Fm-3m Al(100) on Pmc21 AlInN2(010) [wurtzite (10-10)] was studied in r²SCAN+rVV10 with HSE06 band edges (remark: this method failed a lab check: a barrier's change between two metals on one substrate), where its electron barrier height equals 0.421 eV and its hole barrier height equals 2.09 eV.
monolayer phosphorene on MoSi2(110) was studied in r²SCAN+rVV10 with HSE06 band edges (remark: this method failed a lab check: a barrier's change between two contacts, against spectra), where its electron barrier height equals 0.524 eV and its hole barrier height equals 0.994 eV.